SnGe4SiN8 (space group C2/m), gallium atom occupying a germanium lattice site (4-fold site), site fraction 1/8; PBEsol; unit-cell parameter a 10.17 Å; lattice parameter b 5.851 Å; c-axis lattice parameter 5.904 Å; average distance from the impurity site to the 4 nearest atoms 1.959 Å; atomic volume change ΔΩ/Ω0 0.622 %
In2NAs (space group R3m), neutral indium vacancy (3-fold site), (0001) biaxial strain ε = -2% (indexed on the ordered crystal's axes), 28 atoms per cell, elemental reference states; PBE; formation enthalpy 1.93 eV
Al2Cu (space group C2/m); PBE; unit-cell parameter a 13.89 Å; lattice parameter b 2.808 Å; c-axis lattice parameter 4.740 Å
TiPtSe3Te, phosphorus atom occupying a tellurium lattice site in a sheet, site fraction 1/6; PBEsol; unit-cell parameter a 3.563 Å; lattice parameter b 6.041 Å; vertical distance between the top and bottom atoms 3.496 Å; average distance from the impurity site to the 3 nearest atoms 2.473 Å; areal strain based on area per atom -1.219 %
Sb8Te3S9, nanosheet; PBE+D3; CBM effective mass 0.20 m₀
tin(IV) oxide, (001)-oriented slab, thickness ~8 Å, Se replacing the outermost O atoms; SCAN; EA 5.29 eV
TaVP2(100) (space group Imm2), 9.7 Å thick; PBE; DOS within ~0.2 eV of EF 0.687 states/eV per atom
Nb2CS2, antimony atom occupying a niobium lattice site in a sheet, site fraction 1/14; LDA (remark: doubtful); WF 5.70 eV
Ge3Si3N8 (space group C2), aluminum atom occupying a germanium lattice site (site 1 of 2), site fraction 1/6; WC (remark: doubtful: it includes the strain energy of another functional's geometry); substitutional energy -1.22 eV
Sn4P4IBr3 (space group P1); rev-vdW-DF2; CBM effective mass 0.33 m₀
CoNi2(0001) (space group P-3m1), 18.0 Å thick; PBEsol; net spin moment 1.00 μB per atom
ScLuAl2O6 (space group P-3m1), fluorine atom occupying an oxygen lattice site (site 1 of 3), site fraction 1/18; SevenNet-0 (machine-learned potential); substitutional energy 0.76 eV
MnGeCl6 (space group R3), nanosheet, 1-layer; rev-vdW-DF2; net spin moment 0.62 μB per atom
SnSiO4 (space group C2221); SevenNet-0 (machine-learned potential) (remark: without LO-TO splitting); top zone-centre optical mode 1011 cm^-1
Pt5S3Se7 (space group P3m1); LDA (remark: doubtful: it includes the strain energy of another functional's geometry); E_form -0.42 eV per atom
rock-salt niobium(IV) carbide; PBE; unit-cell parameter a 4.482 Å; crystal density 7.738 g/cc; average nearest-neighbor distance ⟨dNN⟩ 2.241 Å; shortest nearest-neighbor distance 2.241 Å; vs experiment: a = 4.46 Å (fcc), density = 7.85 g/cm³ (face-centred cubic)
litharge (plumbous oxide), nanosheet, N = 3 layers; rev-vdW-DF2; cleavage energy 0.29 J m⁻²
hafnium dioxide, (001)-oriented slab, thickness ~8 Å, W replacing the outermost Hf atoms; HSE06@PBE; IP 4.47 eV
mercury(II) selenide, (110)-oriented slab, slab thickness of about 9 Å; HSE06; EA 4.49 eV
B6P5N (space group P31m); LDA; CBM effective mass 0.34 m₀
TaNbCo3Ga (space group P-6m2); PBEsol; computed band-gap energy 0.00 eV
tistarite (dititanium trioxide); PBE (remark: doubtful: it includes the strain energy of another functional's geometry); E_form -2.90 eV per atom; vs experiment: formation enthalpy = -1518 kJ/mol (298 K)
Sn3Si4 (space group Cm); PBEsol; DOS within ~0.4 eV of EF 0.181 states/eV per atom
GeSiCSn (space group R3m), (11-20) surface, 9.4 Å film; PBEsol; DOS within ~0.2 eV of EF 0.326 states/eV per atom
KCu4S3 (space group P4/mmm), selenium atom occupying a sulfur lattice site (8-fold site), site fraction 1/12; SevenNet-l3i5 (machine-learned potential); substitutional energy 0.10 eV
elemental iron(110) (space group Fm-3m), 3.6 Å thick; PW91 (remark: doubtful); surface energy γ 3.40 J m⁻²; vs experiment: Fe (Im-3m): mean surface energy = 1.95 J/m²
CdSn2Te3(10-10) (space group P-3m1), 11.6 Å thick; PBE; surface energy γ 0.25 J m⁻²
WC-type niobium(III) nitride (space group P-6m2), -0.8% biaxial strain in the (0001) plane; PBE; unit-cell parameter a 2.936 Å; c-axis lattice parameter 2.891 Å; vs experiment: unstrained NbN (WC type, P-6m2): a = 2.95 Å (Nb-rich limit of homogeneity range)
Ti3CN2 (space group I4/mmm); PBEsol; DOS within ~0.2 eV of EF 0.343 states/eV per atom
KNaSe (space group F-43m); PBE; computed widest gap in the density of states around EF 2.017 eV; computed E_gap (HOMO-LUMO) 2.017 eV
NiAu(001) (space group C2/m), 4.3 Å thick; CHGNet 0.3.0 (machine-learned potential); surface energy γ 0.89 J m⁻²
Cs2MoTlF6(110) (space group Fm-3m), 13.5 Å thick; LDA; largest single-site spin moment (m_max) 2.473 μB